Computed values

Sc2TiAlO6 [Fm-3m]
functional: SevenNet-0 (machine-learned potential)
formation energy per atom: -2.86 eV per atom

MgCd4S5 [I-4]
functional: PBEsol
formation energy per atom: -0.78 eV per atom